Simulation summary

| compound | symmetry | system | theory | remark | result |
|---|---|---|---|---|---|
| zircon-type hafnium silicate | - | Fe_Hf, charge +1, spin 7/2, about C1 symmetry, nucleus: O with 1 Si at 1.69 Å and 1 Fe at 2.12 Å, 2.12 Å from the atom with the most spin | PBEsol on HSE06 geometries | not a gapped ground state in this method | isotropic ¹⁷O HFCC -16.9 MHz; uniaxial hyperfine constant b of the oxygen-17 nucleus (A∥ = a + 2b) -8.36 MHz; ¹⁷O CQ -5.68 MHz; integrated spin magnetization in the atom's Voronoi volume 0.652 electrons |
| wurtzite ZnO | P63mc | Os on Zn's site, charge +1, spin 3/2, about Cs symmetry, nucleus: O with 4 Zn at 1.97 to 1.98 Å, 3.44 Å from the atom with the most spin | DFT-HSE06 | the ground state is unsure | isotropic ¹⁷O HFCC -9.40 MHz; uniaxial hyperfine constant b of the oxygen-17 nucleus (A∥ = a + 2b) -1.39 MHz; ¹⁷O CQ 0.37 MHz; electric field gradient asymmetry parameter 0.13; integrated spin magnetization in the atom's Voronoi volume 0.030 electrons; spin-up minus spin-down s occupation in the atom's PAW sphere 0.003 electrons |
| α-Al2O3 | R-3c | C on Al's site next to a vacancy of Al, charge +2, spin 2, about C1 symmetry, nucleus: O with 4 Al at 1.87 to 1.99 Å, 9.97 Å from the atom with the most spin | PBEsol on HSE06 geometries | the ground state is unsure | isotropic ¹⁷O HFCC -4.29 MHz; uniaxial hyperfine constant b of the oxygen-17 nucleus (A∥ = a + 2b) -6.10 MHz; ¹⁷O CQ 3.04 MHz; integrated spin magnetization in the atom's Voronoi volume 0.150 electrons |
| bixbyite indium oxide | - | Hf_In–V_In center, charge -1, spin 1/2, on the In site with 6 O at a mean 2.18 Å and the In site with 6 O at a mean 2.19 Å, about C1 symmetry, nucleus: O with 3 In at 2.16 to 2.30 Å, with the most spin | DD-PBE0 on HSE06 geometries | this charge is never the stable one | isotropic ¹⁷O HFCC -42.9 MHz; uniaxial hyperfine constant b of the oxygen-17 nucleus (A∥ = a + 2b) -128 MHz; ¹⁷O CQ -14.1 MHz; integrated spin magnetization in the atom's Voronoi volume 0.883 electrons |
| magnesium oxide | - | Ti_Mg–Hᵢ center, charge 0, spin 1/2, about Cs symmetry, nucleus: O with 5 Mg at 2.00 to 2.25 Å, 1 H at 2.01 Å and 1 Ti at 2.18 Å, 2.18 Å from the atom with the most spin | r2SCAN on HSE06 geometries | in a test radical the isotropic part was over 25% off the all-electron value | isotropic ¹⁷O HFCC 1.88 MHz; uniaxial hyperfine constant b of the oxygen-17 nucleus (A∥ = a + 2b) -5.06 MHz |
| α-quartz SiO2 | P3221 | Al on Si's site next to interstitial Na, charge -1, spin 1/2, about C1 symmetry, nucleus: O with 2 Si at 1.59 to 1.71 Å, 1.71 Å from the atom with the most spin | DFT-HSE06 | this charge is never the stable one | isotropic ¹⁷O HFCC -147 MHz; uniaxial hyperfine constant b of the oxygen-17 nucleus (A∥ = a + 2b) -14.8 MHz; ¹⁷O CQ -4.32 MHz; electric field gradient asymmetry parameter 0.71; integrated spin magnetization in the atom's Voronoi volume 0.116 electrons; spin-up minus spin-down s occupation in the atom's PAW sphere 0.016 electrons |
| monoclinic ZrO2 | P21/c | N on O's site next to N on O's site, charge +1, spin 1/2, on the O site with 3 Zr at a mean 2.09 Å and the O site with 3 Zr at a mean 2.09 Å, about C1 symmetry, nucleus: O with 4 Zr at 2.16 to 2.28 Å, 5.09 Å from the atom with the most spin | DD-PBE0 on HSE06 geometries | - | isotropic ¹⁷O HFCC -5.70 MHz; uniaxial hyperfine constant b of the oxygen-17 nucleus (A∥ = a + 2b) -1.16 MHz; ¹⁷O CQ -0.87 MHz; integrated spin magnetization in the atom's Voronoi volume 0.007 electrons |
| tetragonal rutile tin dioxide | - | Ag_Sn, charge -1, spin 1, about D2h symmetry, nucleus: O with 2 Sn at 2.02 Å and 1 Ag at 2.12 Å, 2.12 Å from the atom with the most spin, mean of 2 alike | PBEsol on HSE06 geometries | - | isotropic ¹⁷O HFCC -47.7 MHz; uniaxial hyperfine constant b of the oxygen-17 nucleus (A∥ = a + 2b) -10.9 MHz; ¹⁷O CQ 7.53 MHz; integrated spin magnetization in the atom's Voronoi volume 0.140 electrons |
| hexagonal La2O3 | P-3m1 | Ge on La's site next to Ge on La's site, charge +1, spin 1/2, about C1 symmetry, nucleus: O with 1 Ge at 1.80 Å and 3 La at 2.52 to 2.72 Å, 1.8 Å from the atom with the most spin, mean of 2 alike | r2SCAN on HSE06 geometries | this charge is never the stable one; in a test radical the isotropic part was over 25% off the all-electron value | isotropic ¹⁷O HFCC -43.8 MHz; uniaxial hyperfine constant b of the oxygen-17 nucleus (A∥ = a + 2b) -16.7 MHz |
| monoclinic hafnium oxide | P2₁/c | Mg_Hf–S_O center, charge -1, spin 1/2, on the O site with 3 Hf at a mean 2.08 Å, about C1 symmetry, nucleus: O with 2 Hf at 2.05 Å, 1 Mg at 2.21 Å and 1 S at 2.31 Å, 2.31 Å from the atom with the most spin | DD-PBE0 on HSE06 geometries | this charge is never the stable one | isotropic ¹⁷O HFCC -73.4 MHz; uniaxial hyperfine constant b of the oxygen-17 nucleus (A∥ = a + 2b) -55.1 MHz; ¹⁷O CQ -4.83 MHz; integrated spin magnetization in the atom's Voronoi volume 0.334 electrons |
| HfZrO4 | Pc | La on Zr's site next to Ti on Hf's site, polar orthorhombic phase, Hf and Zr in alternate (001) planes, charge 0, spin 1/2, about C1 symmetry, nucleus: O with 1 O at 2.13 Å, 1 Hf at 2.14 Å, 2 Zr at 2.17 to 2.22 Å and 1 Ti at 2.59 Å, with the most spin | r2SCAN on HSE06 geometries | a lower, rearranged state exists; in a test radical the isotropic part was over 25% off the all-electron value | isotropic ¹⁷O HFCC -90.0 MHz; uniaxial hyperfine constant b of the oxygen-17 nucleus (A∥ = a + 2b) -80.3 MHz |
| zirconium silicate | I4₁/amd | F_O–V_O center, charge 0, spin 1/2, about Cs symmetry, nucleus: O with 1 Si at 1.63 Å and 2 Zr at 2.14 to 2.26 Å, 3.05 Å from the atom with the most spin, mean of 2 alike | DFT-HSE06 | this charge is never the stable one | isotropic ¹⁷O HFCC -23.6 MHz; uniaxial hyperfine constant b of the oxygen-17 nucleus (A∥ = a + 2b) -5.35 MHz; integrated spin magnetization in the atom's Voronoi volume 0.049 electrons; spin-up minus spin-down s occupation in the atom's PAW sphere 0.003 electrons; spin-up minus spin-down p occupation in the atom's PAW sphere 0.023 electrons |
| cubic Y2O3 | Ia-3 | N on O's site next to N on O's site, charge +3, spin 1/2, about C1 symmetry, nucleus: O with 4 Y at 2.28 to 2.31 Å, 3.66 Å from the atom with the most spin | DFT-HSE06 | - | isotropic ¹⁷O HFCC -3.83 MHz; uniaxial hyperfine constant b of the oxygen-17 nucleus (A∥ = a + 2b) -2.45 MHz; ¹⁷O CQ 0.91 MHz; electric field gradient asymmetry parameter 0.76; integrated spin magnetization in the atom's Voronoi volume 0.014 electrons; spin-up minus spin-down s occupation in the atom's PAW sphere 0.001 electrons |
| beta-Ga2O3 | C2/m | Fe on Ga's site next to Mg on Ga's site, charge 0, spin 2, on the Ga site with 6 O at a mean 2.00 Å and the Ga site with 6 O at a mean 2.00 Å, about C1 symmetry, nucleus: O with 2 Ga at 1.87 to 1.99 Å and 1 Fe at 1.89 Å, 1.89 Å from the atom with the most spin | DFT-HSE06 | - | isotropic ¹⁷O HFCC -8.62 MHz; uniaxial hyperfine constant b of the oxygen-17 nucleus (A∥ = a + 2b) -2.43 MHz; ¹⁷O CQ 5.56 MHz; electric field gradient asymmetry parameter 0.65; integrated spin magnetization in the atom's Voronoi volume 0.040 electrons; spin-up minus spin-down s occupation in the atom's PAW sphere 0.004 electrons |
| anatase titanium dioxide | - | Ti-site vanadium, charge 0, spin 1/2, about Cs symmetry, nucleus: O with 2 Ti at 1.91 to 1.97 Å and 1 V at 1.95 Å, 1.95 Å from the atom with the most spin, mean of 2 alike | DD-PBE0 on HSE06 geometries | - | isotropic ¹⁷O HFCC 2.05 MHz; uniaxial hyperfine constant b of the oxygen-17 nucleus (A∥ = a + 2b) -3.59 MHz; ¹⁷O CQ -1.77 MHz; integrated spin magnetization in the atom's Voronoi volume 0.017 electrons |